1. ordered Mg₀.₅Zn₀.₅S₀.₅Se₀.₅ [No. 160], (112̄0) slab, 8.0 Å thick layer: GGA-PBEsol ionization energy 6.02 eV
2. Al₂B₃P₅ [No. 8], Hg_B (site 3 of 3), sublattice concentration 1/9: LDA (remark: doubtful: it includes the strain energy of another functional's geometry) substitution energy 1.59 eV
3. CaLi₂ [No. 139], (100) slab, 5.7 Å thick layer: MACE-MPA-0 (machine-learned potential) surface energy 0.44 J/m2
4. HfO₂, V_O[0] in a sheet, 36-atom supercell, Hf-rich conditions: PET-OMat-S (machine-learned potential) defect formation energy 1.44 eV
5. HfSSe [No. 8]: PBE+D3(BJ) lattice constant a 13.44 Å, lattice constant b 3.658 Å, lattice constant c 8.726 Å, density 6.978 g/cm³, mean distance to the nearest neighbour 2.569 Å, β of the conventional cell 105.5 °
6. ordered Cs₀.₂₅K₀.₇₅Cl [No. 221], V_Cl[0] (next to 6 K), simulation box of 32 atoms: GGA-PBE net spin moment of the cell 1 μB, largest spin moment on one atom 0.006 μB
7. rhombohedral graphite (C) [No. 166], B_C, x_B = 3.12%: rev-vdW-DF2 lattice constant a 2.478 Å, lattice constant c 9.899 Å, mean distance from the doped site to its 3 nearest neighbours 1.491 Å, change in volume per atom 1.096 %
8. Hf₃SSe₅ [No. 156], V_Hf[0] (site 3 of 3), 63-atom supercell, elemental reference states: PBE+D3(BJ) (remark: doubtful) defect formation energy 6.94 eV
9. Sn₂Si₂Ge₃C [No. 8], (010) slab, 5.8 Å thick layer: GGA-PBEsol (remark: doubtful) density of states within about 0.2 eV of the Fermi level 0.286 states/eV per atom
10. TaZnB₄ [No. 47]: GGA-PBE density of states within about 0.4 eV of the Fermi level 0.175 states/eV per atom
11. BaCa₂S₃ [No. 164], (112̄0) slab, 6.2 Å thick layer: PET-OMat-S (machine-learned potential) surface energy 0.78 J/m2
12. ordered GaAs₀.₆Sb₀.₄ [No. 8], V_As[0] (site 2 of 3), 30-atom supercell, elemental reference states: r²SCAN (remark: doubtful) defect formation energy 3.39 eV